Computed values

formula	symmetry	case	functional	remark	result	experiment
(100)-oriented tetragonal NiAg2Zn5 surface	I4/mmm, no. 139	8.0 Å film	r2SCAN meta-GGA	doubtful	N(E) within ~0.2 eV of E_F 0.286 states/eV per atom	-
(100)-oriented orthorhombic CrRu2 surface	Pnma, no. 62	10.3 Å film	GGA-PBEsol	-	N(E) within ~0.2 eV of E_F 1.064 states/eV per atom	-
(001)-oriented tetragonal WMo2O6 surface	P42/mnm, no. 136	16.2 Å film	TASK	-	N(E) within ~0.2 eV of E_F 0.168 states/eV per atom	-
FeCoPt2	Pmmm	(110) surface, 4.3 Å film	GGA-PBEsol	-	N(E) within ~0.2 eV of E_F 1.095 states/eV per atom; degree of spin polarisation around E_F -50.44 %; maximum spin magnetic moment on a single atom 3.059 μB	-
MgYPt2Si2	P-3m1	(11-20) surface, 4.2 Å film	r²SCAN+SOC	-	N(E) within ~0.2 eV of E_F 0.573 states/eV per atom	-
(11-20)-oriented rhombohedral PtAgCu5Al surface	R3m, no. 160	8.3 Å film	HSE06 hybrid DFT	-	N(E) within ~0.2 eV of E_F 0.304 states/eV per atom	-
hexagonal La2Ni3Ge	P-6m2, no. 187	-	r2SCAN meta-GGA	-	N(E) within ~0.2 eV of E_F 0.653 states/eV per atom	-
NiCu2Al2	-	(010)-oriented film, about 7 Å thick ({001} on the underlying tetragonal axes)	SG4	doubtful	N(E) within ~0.2 eV of E_F 0.360 states/eV per atom	-
hexagonal VPt3	P63/mmc, no. 194	-	HSE06 hybrid DFT	-	N(E) within ~0.2 eV of E_F 0.586 states/eV per atom; degree of spin polarisation around E_F 71.23 %; maximum spin magnetic moment on a single atom 1.509 μB	VPt3 (phase not stated): ordered moment = 1 μB (for V, 1.7 K, atomically ordered)
(11-20)-oriented rhombohedral AgCu3 surface	R-3m, no. 166	4.0 Å film	r²SCAN+D3(BJ)-ATM	-	N(E) within ~0.2 eV of E_F 0.331 states/eV per atom	-
(110)-oriented CsCl-type GdAl surface	-	5.1 Å film	rMS-RPBEl	-	N(E) within ~0.2 eV of E_F 0.812 states/eV per atom; degree of spin polarisation around E_F 23.43 %; maximum spin magnetic moment on a single atom 7.064 μB	-
(10-10)-oriented hexagonal Li2IrSi3 surface	P63/mmc, no. 194	4.3 Å film	HSE12	doubtful	N(E) within ~0.2 eV of E_F 0.171 states/eV per atom	-
(001)-oriented tetragonal WCr2 surface	I4/mmm, no. 139	13.2 Å film	GGA-PBEsol	-	N(E) within ~0.2 eV of E_F 0.830 states/eV per atom; degree of spin polarisation around E_F 11.30 %; maximum spin magnetic moment on a single atom 2.029 μB	-
Zr2O	-	(010) film, about 8 Å thick, with Ti for the outermost Zr	r2SCAN meta-GGA	-	N(E) within ~0.2 eV of E_F 0.407 states/eV per atom; degree of spin polarisation around E_F 30.61 %; maximum spin magnetic moment on a single atom 0.988 μB	-
CrB4	Pnnm	-	HSE06 hybrid DFT	-	N(E) within ~0.2 eV of E_F 0.052 states/eV per atom	-
monoclinic Ti2V3C4	C2/m, no. 12	-	vdW-DF3-opt1	-	N(E) within ~0.2 eV of E_F 0.436 states/eV per atom	-
(0001)-oriented rhombohedral Au3Al2 surface	R-3m, no. 166	10.3 Å film	OFR2	-	N(E) within ~0.2 eV of E_F 0.296 states/eV per atom	-
tetragonal W5As4	I4/m, no. 87	-	HISS	-	N(E) within ~0.2 eV of E_F 0.285 states/eV per atom	-
tetragonal FePdAl2	P4/mmm, no. 123	-	AM05	-	N(E) within ~0.2 eV of E_F 0.316 states/eV per atom; mean Fermi speed 4.511 10⁵ m/s	-
tetragonal Au2AgZn	P4/mmm, no. 123	-	r²SCAN+D3(BJ)	-	N(E) within ~0.2 eV of E_F 0.255 states/eV per atom; mean Fermi speed 11.11 10⁵ m/s	-
hexagonal SmCuSi	P63/mmc, no. 194	-	HSEsol	-	N(E) within ~0.2 eV of E_F 0.491 states/eV per atom; degree of spin polarisation around E_F 71.84 %; maximum spin magnetic moment on a single atom 5.148 μB	-
(100)-oriented monoclinic Zr3Nb2N5 surface	C2/m, no. 12	9.2 Å film	HSE06 hybrid DFT	-	N(E) within ~0.2 eV of E_F 0.292 states/eV per atom	-
(10-10)-oriented trigonal Ni2Cu7 surface	P-31m, no. 162	7.5 Å film	DFT-LDA	-	N(E) within ~0.2 eV of E_F 0.638 states/eV per atom	-
tetragonal La2Pd2Sn	P4/mbm, no. 127	-	r²SCAN+SOC	-	N(E) within ~0.2 eV of E_F 0.601 states/eV per atom	-
(11-20)-oriented trigonal YInSn surface	P3m1, no. 156	11.4 Å film	GGA-PBEsol	-	N(E) within ~0.2 eV of E_F 0.629 states/eV per atom	-
(001)-oriented monoclinic Pd5Al2 surface	C2/c, no. 15	7.1 Å film	r²SCAN+SOC	-	N(E) within ~0.2 eV of E_F 0.359 states/eV per atom	-
(11-20)-oriented trigonal Au4In3Sb3 surface	P3m1, no. 156	4.6 Å film	BEEF-vdW	-	N(E) within ~0.2 eV of E_F 0.487 states/eV per atom	-
(100)-oriented tetragonal YTi2Co2 surface	I4/mmm, no. 139	4.1 Å film	DFT-LDA	-	N(E) within ~0.2 eV of E_F 0.977 states/eV per atom	-
IrPTe	-	(100) film, about 10 Å thick (on the ordered crystal's own axes), with S for the outermost Te	GGA-PBEsol	-	N(E) within ~0.2 eV of E_F 0.449 states/eV per atom	-
trigonal BaCaCu2Si2	P-3m1, no. 164	-	DFT-LDA	-	N(E) within ~0.2 eV of E_F 0.691 states/eV per atom	-
(11-20)-oriented trigonal NiSiP2 surface	P3m1, no. 156	6.9 Å film	GGA-PBEsol	-	N(E) within ~0.2 eV of E_F 0.556 states/eV per atom	-
rhombohedral TiW3	R-3m, no. 166	-	r2SCAN meta-GGA	-	N(E) within ~0.2 eV of E_F 0.847 states/eV per atom; mean Fermi speed 4.776 10⁵ m/s	-